Simulation summary

According to r2SCAN meta-GGA, Mg2Pd8Se (Immm) has a resistivity–mean free path product along the worst axis of 21.3 ×10⁻¹⁶ Ω m².
According to r²SCAN+U, SrMn2CrF8 (Cmmm) has an electron band mass of 0.64 m₀.
At the r2SCAN meta-GGA level, Ba14Au6N3 (P3m1) shows a nearest-neighbour Ba–N distance of 2.49 angstrom and a nearest-neighbour Ba–Au distance of 3.27 angstrom.
According to r2SCAN meta-GGA, MnPd5Cu2 (I4/mmm) has a g(EF) of 0.59 per eV per atom.
According to r²SCAN+rVV10, TiS2Cl2 (C2/m) has a volume of 21 Å3/atom.
According to r²SCAN+rVV10, Rb3MnSc2Se6 (C2/m) has an average Rb Bader charge of 0.77 e, an average Mn Bader charge of 1.24 e, an average Sc Bader charge of 1.82 e and an average Se Bader charge of -1.20 e.
At the r²SCAN+U+rVV10 level, TlMgTiCl6 (Cc) shows a Cl 3p-band center vs. VBM (occupied states) of -3.11 eV.
According to r2SCAN meta-GGA, Ca2Fe3B5 (C2) has a second-order elastic constant C11 of 212 GPa, a second-order elastic constant C12 of 22.2 GPa, a second-order elastic constant C13 of 70.1 GPa, a second-order elastic constant C22 of 319 GPa, a second-order elastic constant C23 of 76.9 GPa and a second-order elastic constant C33 of 265 GPa.